First-principles data

At the ωB97M-V/SMD//B3LYP-D4 with no outer waters level, aqueous [Hg(C3H3O4)(H2O)4]⁺ (distorted trigonal bipyramidal, singlet, ligand bound by 1 carboxyl O, protonated at carboxyl O; ligand, in any protonation state: malonate) shows an energy of the highest occupied molecular orbital of -10.521 eV, a lowest unoccupied MO energy (orbital may be spatially diffuse) of -0.264 eV, a continuum solvation energy of -341.7 kJ mol⁻¹ and a total dipole moment (COM origin) of 8.54 D.

According to ωB97M-V/SMD//B3LYP-D4 with no outer waters, [Cu(C6H18N4)]⁺(aq) (roughly tetrahedral, singlet, ligand bound by 4 amine N; ligand, in any protonation state: triethylenetetramine) has an energy of the highest occupied molecular orbital of -7.781 eV, a lowest unoccupied MO energy (orbital may be spatially diffuse) of 0.948 eV, a continuum solvation energy of -194.8 kJ mol⁻¹ and a total dipole moment (COM origin) of 1.04 D.

According to ωB97M-V/SMD//B3LYP-D4 with no outer waters, the aqueous [Mn(C3H2O4)2(H2O)2]²⁻ ion (octahedral, sextet, ligand bound by 4 carboxyl O; ligand, in any protonation state: malonate) has an energy of the highest occupied molecular orbital of -8.311 eV, a lowest unoccupied MO energy (orbital may be spatially diffuse) of 0.724 eV, a continuum solvation energy of -841.6 kJ mol⁻¹ and a total dipole moment (COM origin) of 14.30 D.

At the ωB97M-V/SMD//B3LYP-D4 with no outer waters level, the aqueous [Sr(C10H12N2O8)(H2O)3]²⁻ ion (tricapped trigonal prismatic, singlet, ligand bound by 2 amine N and 4 carboxyl O; ligand, in any protonation state: ethylenediaminetetraacetate) shows an energy of the highest occupied molecular orbital of -8.997 eV, a lowest unoccupied MO energy (orbital may be spatially diffuse) of 0.664 eV, a continuum solvation energy of -832.2 kJ mol⁻¹ and a total dipole moment (COM origin) of 14.56 D.

According to ωB97M-V/SMD//B3LYP-D4 with no outer waters, the aqueous [GeOF2]²⁻ ion (singlet trigonal-pyramidal species) has an energy of the highest occupied molecular orbital of -7.611 eV, a lowest unoccupied MO energy (orbital may be spatially diffuse) of 1.620 eV, a continuum solvation energy of -966.4 kJ mol⁻¹ and a total dipole moment (COM origin) of 6.02 D.

At the ωB97M-V/SMD//B3LYP-D4 with no outer waters level, [YBr(H2O)7]²⁺(aq) (CN = 8, square antiprismatic, total spin 0) shows an energy of the highest occupied molecular orbital of -9.593 eV, a lowest unoccupied MO energy (orbital may be spatially diffuse) of 0.265 eV, a continuum solvation energy of -946.7 kJ mol⁻¹ and a total dipole moment (COM origin) of 17.29 D.

According to ωB97M-V/SMD//B3LYP-D4 with no outer waters, aqueous [Ir(C2H7NO)(H2O)4]³⁺ (octahedral, singlet, ligand bound by 1 alcohol OH and 1 amine N, protonated at coordinated alcohol O; ligand, in any protonation state: ethanolamine) has an energy of the highest occupied molecular orbital of -10.565 eV, a lowest unoccupied MO energy (orbital may be spatially diffuse) of 0.287 eV, a continuum solvation energy of -1884.0 kJ mol⁻¹ and a total dipole moment (COM origin) of 3.42 D.

According to ωB97M-V/SMD//B3LYP-D4 with no outer waters, [Fe(C2H5O7P2)(H2O)4]⁻(aq) (octahedral, quintet, ligand bound by 2 phosphoryl O, protonated at alcohol O and phosphoryl O; ligand, in any protonation state: 1-hydroxyethane-1,1-diphosphonate) has an energy of the highest occupied molecular orbital of -8.152 eV, a lowest unoccupied MO energy (orbital may be spatially diffuse) of 0.626 eV, a continuum solvation energy of -458.3 kJ mol⁻¹ and a total dipole moment (COM origin) of 21.80 D.

At the ωB97M-V/SMD//B3LYP-D4 with no outer waters level, aqueous [Fe(C6H6O7)(H2O)3] (octahedral, quintet, ligand bound by 1 alcohol OH and 2 carboxyl O, protonated at carboxyl O and coordinated alcohol O; ligand, in any protonation state: citrate) shows an energy of the highest occupied molecular orbital of -8.492 eV, a lowest unoccupied MO energy (orbital may be spatially diffuse) of 0.509 eV, a continuum solvation energy of -321.5 kJ mol⁻¹ and a magnitude of the dipole moment of 30.60 D.

According to ωB97M-V/SMD//B3LYP-D4 with no outer waters, aqueous [Hf(C2H3O2)2(H2O)4]²⁺ (dodecahedral, singlet, ligand bound by 4 carboxyl O; ligand, in any protonation state: acetate) has an energy of the highest occupied molecular orbital of -11.531 eV, a lowest unoccupied MO energy (orbital may be spatially diffuse) of 0.446 eV, a continuum solvation energy of -873.0 kJ mol⁻¹ and a total dipole moment (COM origin) of 10.42 D.

At the ωB97M-V/SMD//B3LYP-D4 with no outer waters level, [Sn(C3H3O4)(H2O)3]⁺(aq) (distorted seesaw, singlet, ligand bound by 1 carboxyl O, protonated at carboxyl O; ligand, in any protonation state: malonate) shows an energy of the highest occupied molecular orbital of -10.080 eV, a lowest unoccupied MO energy (orbital may be spatially diffuse) of 0.491 eV, a continuum solvation energy of -313.7 kJ mol⁻¹ and a total dipole moment (COM origin) of 10.04 D.

According to ωB97M-V/SMD//B3LYP-D4 with no outer waters, [Hf(C2H4NO2)(OH)2(H2O)3]⁺(aq) (pentagonal bipyramidal, singlet, ligand bound by 1 amine N and 1 carboxyl O; ligand, in any protonation state: glycinate) has an energy of the highest occupied molecular orbital of -10.429 eV, a lowest unoccupied MO energy (orbital may be spatially diffuse) of 0.473 eV, a continuum solvation energy of -422.2 kJ mol⁻¹ and a total dipole moment (COM origin) of 19.86 D.

At the ωB97M-V/SMD//B3LYP-D4 with no outer waters level, the aqueous [MoO3(C7H4O3)(H2O)]²⁻ ion (distorted octahedral, singlet, ligand bound by 1 carboxyl O and 1 phenolic O; ligand, in any protonation state: salicylate) shows an energy of the highest occupied molecular orbital of -8.118 eV, a lowest unoccupied MO energy (orbital may be spatially diffuse) of 0.882 eV, a continuum solvation energy of -837.6 kJ mol⁻¹ and a total dipole moment (COM origin) of 15.88 D.

At the ωB97M-V/SMD//B3LYP-D4 with no outer waters level, [Pb(HPO4)(H2O)4] in aqueous solution (roughly square pyramidal, singlet, ligand bound by 1 phosphoryl O, protonated at phosphoryl O; ligand, in any protonation state: phosphate) shows an energy of the highest occupied molecular orbital of -9.822 eV, a lowest unoccupied MO energy (orbital may be spatially diffuse) of 0.685 eV, a continuum solvation energy of -240.5 kJ mol⁻¹ and a magnitude of the dipole moment of 18.12 D.

According to ωB97M-V/SMD//B3LYP-D4 with no outer waters, aqueous [VCl5(H2O)]⁻ (octahedral, doublet) has an energy of the highest occupied molecular orbital of -9.673 eV, a lowest unoccupied MO energy (orbital may be spatially diffuse) of -2.130 eV, a continuum solvation energy of -215.4 kJ mol⁻¹ and a total dipole moment (COM origin) of 6.51 D.

According to ωB97M-V/SMD//B3LYP-D4 with no outer waters, [Ce(C9H6NO)(H2O)6]²⁺(aq) (square antiprismatic, doublet, ligand bound by 1 phenolic O and 1 ring N; ligand, in any protonation state: 8-hydroxyquinolinate) has an energy of the highest occupied molecular orbital of -7.842 eV, a lowest unoccupied MO energy (orbital may be spatially diffuse) of 0.171 eV, a continuum solvation energy of -860.3 kJ mol⁻¹ and a total dipole moment (COM origin) of 15.74 D.

At the ωB97M-V/SMD//B3LYP-D4 with no outer waters level, [Sn(HSO4)(SO4)(OH)(H2O)3] in aqueous solution (octahedral, singlet, ligand bound by 2 sulfuryl O, protonated at sulfuryl O; ligand, in any protonation state: sulfate) shows an energy of the highest occupied molecular orbital of -10.632 eV, a lowest unoccupied MO energy (orbital may be spatially diffuse) of -0.205 eV, a continuum solvation energy of -318.3 kJ mol⁻¹ and a magnitude of the dipole moment of 24.13 D.